wurtzite AlN (space group P63mc), Si on N's site, charge 0, spin 1/2, about C1 symmetry, nucleus: Si with 4 Al at 2.22 to 2.27 Å, part of the defect and with the most spin by r2SCAN on HSE06 geometries => local spin population from Voronoi analysis 0.464 electrons
F-terminated α-cristobalite SiO₂(101) surface (4.9 F/nm²) after adsorption of 0.6 HF molecules per nm², removal of one surface atom as SiF4(g), cell area 1.63 nm² by rev-vdW-DF2//r2SCAN+rVV10 (remark: not checked against measurements; a rebuilt layer, which a real surface needn't reach; an upper bound) => energy of removal at the most favourable site found, using surface ligands where any are needed 4.65 eV